We ran r2SCAN+rVV10 on NaAuSe (space group Cmcm, #63) and found that its calculated density is 6.92 g/cm3, its energy relative to competing phases is 27 meV atom⁻¹ and its E_coh is 3.22 eV atom⁻¹.
We ran r2SCAN on Na2CuFeO4 (space group P21/m) and found that its calculated density is 4.63 g/cm3, its energy relative to competing phases is 50 meV atom⁻¹ and its E_coh is 4.19 eV atom⁻¹.
When Zr3Cd (space group P4/mmm, #123) is calculated with r2SCAN+rVV10, the calculated density is 7.18 g/cm3, the E_coh is 4.90 eV atom⁻¹ and the DOS(EF) is 0.899 per eV per atom.
We ran r2SCAN on K2Mn4SnTe3 (space group Amm2, #38) and found that its calculated density is 4.48 g/cm3, its energy relative to competing phases is 91 meV atom⁻¹ and its E_coh is 3.08 eV atom⁻¹.
We ran r2SCAN+U on Cs3NiO2(O2)2 (space group P-1, #2) and found that its calculated density is 3.75 g/cm3 and its energy relative to competing phases is 40 meV atom⁻¹.
We ran r2SCAN on Nd2PdO4 (space group I4/mmm, #139) and found that its calculated density is 7.68 g/cm3, its energy relative to competing phases is 55 meV atom⁻¹ and its DOS(EF) is 0.34 per eV per atom. As measured, it has a density of 7.654 g/cm³ (X-ray density, X-ray powder diffraction).
We ran PBE on NaLa2CoO6 (space group P2_1/c, #14) and found that its calculated density is 5.92 g/cm3, its E_coh is 5.57 eV atom⁻¹ and its DOS(EF) is 0.72 per eV per atom.
We ran r2SCAN on Be2BPO6 (space group P21) and found that its calculated density is 3.09 g/cm3, its energy relative to competing phases is 121 meV atom⁻¹ and its E_coh is 6.00 eV atom⁻¹.
When LiGeCl3 (space group P63) is calculated with rev-vdW-DF2, the calculated density is 2.66 g/cm3 and the energy relative to competing phases is 22 meV atom⁻¹.
When K3SeS2 (space group Immm, #71) is calculated with r2SCAN+rVV10, the calculated density is 2.17 g/cm3, the energy relative to competing phases is 36 meV atom⁻¹ and the E_coh is 3.02 eV atom⁻¹.
We ran r2SCAN+D4 on 3R-MoSe2 (space group R3m) and found that its calculated density is 6.69 g/cm3 and its energy relative to competing phases is -237 meV atom⁻¹. When MoSe2 (2H, P63/mmc) is measured, the density is 6.9 g/cm³.
When SrEu(CO3)2 (space group Pmm2) is calculated with r2SCAN, the calculated density is 5.16 g/cm3, the energy relative to competing phases is 90 meV atom⁻¹ and the E_coh is 5.96 eV atom⁻¹.